Calculated properties

process e⁻ + PH2(hmds)(g) → PH2(g) + hmds⁺(g, rearranged) + 2 e⁻, hmds: bis(trimethylsilyl)amido | PBE0-D3(BJ)//ωB97X-D3(BJ) (remark: not checked against measurements) | 0 K thermochemical limit for the reaction 8.90 eV
H transfer to the surface (Ni(CH2CHCH2)2* → Ni(CH2CHCH2)(CH2CHCH)* + H*) on the Si-terminated NiSi2(111) slab with a preadsorbed Cl layer of 7.8 atoms nm⁻², 1.15 nm² cell | r2SCAN+rVV10//rev-vdW-DF2 (remark: the same calculation in rev-vdW-DF2 missed its lab check on clean surfaces' barriers; the surface itself rearranges; the layer rearranges into a higher form than its reference, and a lower one may exist) | TS energy vs. gas-phase reactant 1.61 eV
adsorbate-free Au(111) surface, ordered monolayer of the carboxylic acid C8H8O2 (R-COOH → RCOO* + ½ H2, R = benzyl), 4.58 molecules per nm², 2 per cell | optB88-vdW on rev-vdW-DF2 geometries (remark: not checked against measurements; without the herringbone reconstruction) | reaction energy per molecule relative to the uncoated surface and gas-phase molecules (negative = favorable) -0.35 eV
cubic Si [Fd-3m, #227], O substituting for Si at the 90° Shockley partial, Burgers vector 1/6⟨112⟩, line along ⟨110⟩, glide plane (111), core structure: glide set, with the double-period reconstruction, one defect per 15.4 Å of line | r2SCAN meta-GGA (remark: not checked against measurements) | charge transition level ε(0/-1) in the bulk, relative to the VBM 0.55 eV
zinc-blende AsGa, Be at the Ga position next to a vacancy on the Ga sublattice, net spin 3 μB at charge -1 and 2 μB at charge -2, in a metastable form at charge -1 | HISS (remark: the spin is unsure; the pair isn't bound at some charges) | mass-weighted atomic displacement between the relaxed -1 and -2 charge states 3.81 amu^½ Å | max. atomic displacement, -1/-2 0.18 Å
hexagonal CMo [P-6m2, #187], interstitial Ti (Ti_i) diffusion | PBEsol on r2SCAN geometries (remark: not checked against measurements) | migration barrier within the (001) plane 2.22 eV | migration energy for three-dimensional diffusion 2.99 eV | transition-state solution energy of Ti, highest saddle, vs. elemental bulk Ti 9.16 eV | energy cost of the true interstitial over the most stable form, where it replaces a host atom on its site 0.00 eV | activation energy for migration as a true interstitial, with no stop on a host atom's site 2.22 eV
zircon (O4SiZr), La at the Zr position, charge +1, spin 1, about C1 symmetry, nucleus: O with 1 Si at 1.66 Å and 2 Zr at 2.23 to 2.29 Å, 5.67 Å from the atom with the most spin | PBEsol on HSE06 geometries (remark: the defect's images may have set the spin's place) | isotropic ¹⁷O hyperfine constant A_iso -10.9 MHz | ¹⁷O anisotropic hfi parameter (A∥ − a)/2 -19.2 MHz | spin-up minus spin-down electron count in the atom's Voronoi cell 0.247 electrons
HfB2 [P6/mmm], Ta on Hf's site | PBEsol on r2SCAN geometries (remark: not checked against measurements; may not be converged with the cell's size) | defect formation energy of dissolved Ta, chemical potentials fixed by bulk Ta and bulk Hf 0.93 eV
diamond(001)-2×1 with the rest of the surface covered by H, reaction B(CH3)3(g) → B(CH3)2* + CH3* (dissociative adsorption) at the two atoms of one dimer (bare C and bare C), 1.01 nm² cell | ωB97M-V//r2SCAN+rVV10 with a CCSD(T) cluster correction (remark: r2SCAN+rVV10 missed its lab check on barriers) | forward reaction barrier from the adsorbed state 0.78 eV | saddle-point energy relative to the separated reactants 0.33 eV | activation energy for the back reaction 2.79 eV | overall barrier height, largest energy difference between any state and a later, higher one 0.78 eV
bilayer of CdI2-type ZnBr2 on PtSe2 in parallel AbC BcA stacking (sites lettered from the bottom), sites lettered from the bottom, anions in capitals, strained to a common lattice | rev-vdW-DF2 (remark: not checked against measurements) | calculated band gap 1.34 eV
bare TiSi2 (001) substrate (C54 phase), N atom (bonded to 2 C and Hf, and to Ti of the surface; one of 2 alike) of intact adsorbed Hf(NEtMe)4, coverage 0.64 per nm² | PBEsol ΔSCF on r2SCAN+rVV10 geometries (remark: not checked against measurements; the thin slab distorts; the surface is metastable, as it has a lower form) | core-level N 1s binding-energy shift (relative to N bonded to 2 C and Hf in gaseous Hf(NEtMe)4, after adding the adsorbate-free surface's work function) -0.63 eV
amorphous In-Ga-Zn-O (In:Ga:Zn = 4:1:1), O atom (bonded to 3 In and 1 Zn; 3.56 Å from the defect) at interstitial H (charge +1; as a hydroxyl; nearest metals Ga at 2.7 Å, In at 2.7 Å, In at 2.8 Å, In at 2.9 Å and In at 3.0 Å) | LAK on r2SCAN geometries (remark: such values missed their lab check; a learned potential made the glass; includes a lasting rearrangement of the glass) | electric quadrupole coupling constant C_Q of the O-17 nucleus -2.05 MHz